Compound; Symmetry; Functional; Remark; Formation energy [eV/atom]
GaLuO3; Pm-3m, #221; rSCAN; -; -2.57
AuUCsS3; Cmcm, #63; r²SCAN; doubtful: the cell isn't fully relaxed; -1.40
CdPb2STe2; I4/mmm, #139; AM05; doubtful: it includes the strain energy of another functional's geometry; -0.33
Al3NiPt2Hf3; P-62m, #189; HSE06; -; -1.02